First-principles data

compound & space group & case & method & formation energy [eV] \\
\hline
cobalt monoaluminide (CoAl) & #166 & neutral aluminum-on-cobalt antisite defect, 32-atom cell, Co-rich & PET-OMat-S (machine-learned potential) & 0.82 \\